Computed values

ScFe4P2 (P42/mnm), (100) facet, 10.2 Å film by LDA -> N(E) within ~0.2 eV of EF 1.034 states/eV per atom, electron spin polarization in an energy window around EF -16.42 %, largest atomic spin magnetic moment 2.048 Bohr magnetons
Cs3LaI6 (P42/m), Sr substituting for La, 1 in 4 by HSE (remark: doubtful: it includes the strain energy of another functional's geometry) -> ΔE_sub 2.73 eV
YAu3 (Pmmn) by PET-OMat-S (machine-learned potential) -> average volume per atom 20.2 Å³ per atom
La438 (La4Ni3O8) (I4/mmm), substitutional chromium impurity at the nickel site (site 1 of 2), 1 in 6 by HSE -> total magnetic moment per cell 8 Bohr magnetons
CaYCuTe3 (P21/m), (010) facet, 4.2 Å film by HSE -> calculated band gap 2.30 eV
rutile vanadium dioxide, substitutional hydrogen impurity at the oxygen site, 1 in 16 by GGA-PBEsol -> N(E) within ~0.4 eV of EF 0.505 states/eV per atom, electron spin polarization in an energy window around EF 69.03 %, total magnetic moment per cell 8.976 Bohr magnetons, largest atomic spin magnetic moment 1.031 Bohr magnetons
Sc2InAlN4 (Pmm2), substitutional carbon impurity at the nitrogen site (site 1 of 8), 12.5% C by HSE -> calculated maximum gap around the Fermi energy 0.653 eV, calculated electronic gap between occupied and empty levels 0.000 eV
Cu2Al3 (P-3m1), substitutional iron impurity at the copper site, 1 in 12 by OFR2 (remark: doubtful: it includes the strain energy of another functional's geometry) -> ΔE_sub -1.19 eV
InGa2Sn (P4/nmm), neutral Sn vacancy, 32-atom cell by GGA-PBEsol (remark: doubtful) -> N(E) within ~0.4 eV of EF 0.516 states/eV per atom
Au2Ag3 (C2/m) by GAM (remark: doubtful: the k-mesh, or the interpolation on it, may be too coarse) -> N(E) within ~0.4 eV of EF 0.258 states/eV per atom
KTiPSe5 (P-1), neutral potassium self-interstitial, 32-atom cell by r²SCAN+D3(BJ)-ATM -> total magnetic moment per cell 1 Bohr magnetons, largest atomic spin magnetic moment 0.456 Bohr magnetons
Ti2VMo2 (R-3m), (0001) surface, 18.0 Å film by GAM -> N(E) within ~0.2 eV of EF 1.286 states/eV per atom
SrAu6Si (R-3m) by r²SCAN+SOC -> average volume per atom 21.3 Å³ per atom
Co4PtNi (Pmm2), (110) surface, 8.2 Å film by HSE -> net magnetization 1.56 μB/atom
SrCaHgAs2 (Cmc21), (110) facet, 12.7 Å film by HSE12s -> calculated band gap 1.05 eV
ordered Cs0.5Na0.5C (Pbcm), neutral carbon vacancy (5-fold site), 32-atom cell by r²SCAN (remark: doubtful: a label or description may not fit the structure that was computed) -> calculated maximum gap around the Fermi energy 1.016 eV, calculated electronic gap between occupied and empty levels 1.016 eV
alpha-quartz SiO2 (P3221), Re substituting for Si, 1 in 9 by r²SCAN0 -> calculated maximum gap around the Fermi energy 3.832 eV, calculated electronic gap between occupied and empty levels 3.832 eV, total magnetic moment per cell 1 Bohr magnetons; vs experimental value: undoped SiO2 (quartz, P3121): band gap = 9.0 eV (approximate)
MgZrZn2 (P4/mmm), (110) surface, 4.4 Å film by r²SCAN -> N(E) within ~0.2 eV of EF 0.956 states/eV per atom
AgF3 (Pnma), (100) surface, 8.6 Å film by SOGGA -> N(E) within ~0.2 eV of EF 0.356 states/eV per atom
Pt (Fm-3m), Nb substituting for Pt, 3.7% Nb by WC -> N(E) within ~0.4 eV of EF 1.305 states/eV per atom
Ba2Ag2Se3 (P-1) by r²SCAN+rVV10 -> calculated maximum gap around the Fermi energy 1.511 eV, calculated electronic gap between occupied and empty levels 1.511 eV
BaZnGa (P63/mmc), neutral gallium vacancy, 24-atom cell by r²SCAN -> mean outward displacement of first-shell atoms from the defect site 0.249 Å, max. displacement of host atoms 0.249 Å
Mg2Pt4AlSi3 (P-4m2), neutral platinum antisite on the magnesium site, 40-atom cell, from the pure elements by GGA-PBEsol -> E_f 0.62 eV
Ca3N (P63/mcm), neutral N vacancy, 24-atom cell by LDA -> N(E) within ~0.4 eV of EF 0.705 states/eV per atom
scandium oxyfluoride (ScOF) (Fddd), substitutional titanium impurity at the scandium site, 1 in 8 by r²SCAN -> a-axis length 6.876 Å, unit-cell edge length b 8.063 Å, c 9.936 Å, average distance from the impurity site to the 6 nearest atoms 2.049 Å, change in average atomic volume -1.092 %
orthorhombic vanadium pentoxide (Pmmn), substitutional scandium impurity at the vanadium site, 1 in 8 by r²SCAN -> a-axis length 3.503 Å, unit-cell edge length b 12.08 Å, c 4.334 Å, average distance from the impurity site to the 5 nearest atoms 2.061 Å, change in average atomic volume 2.790 %
RuNbO4 (I41md), (110) surface, 7.2 Å film by GGA-PBEsol (remark: doubtful) -> work function Φ 6.19 eV
ordered Sr0.5Ca1.5Ge (Pmc21), (110) facet, 8.5 Å film by GGA-PBEsol -> VBM depth below vacuum 2.50 eV
Zr3Ag5 (P4/mmm), (110) facet, 7.1 Å film by GGA-PBEsol -> N(E) within ~0.2 eV of EF 0.792 states/eV per atom
La3Si2C2 (I4/mmm), (100) facet, 5.7 Å film by GGA-PBEsol -> work function Φ 3.29 eV
MgTaRu2 (Fm-3m), (110) facet, 6.6 Å film by PBEsol+DMFT -> calculated band gap 0.00 eV
Rb2KOCl (Cmcm) by HSE12s -> calculated Eg (direct) 2.571 eV